Simulation summary

K2C2O5 (C2) / HSE06 / calculated band gap 7.10 eV
Ba2HgSn (Fm-3m) / r2SCAN+rVV10 / bulk modulus 30 GPa